Simulation summary

CsNaTiBr6 (space group P312, no. 149) by r2SCAN+rVV10 → average Bader charge of Cs 0.88 e, average Bader charge of Na 0.87 e, average Bader charge of Ti 1.97 e, average Bader charge of Br -0.62 e
C12H8MnN2Se3Sn (space group P-1, no. 2) by r2SCAN+rVV10 → elastic tensor component C44 3.0 GPa, elastic tensor component C55 5.5 GPa, elastic tensor component C66 10.8 GPa, elastic tensor component C14 1.1 GPa, elastic tensor component C15 1.7 GPa, elastic tensor component C16 -2.7 GPa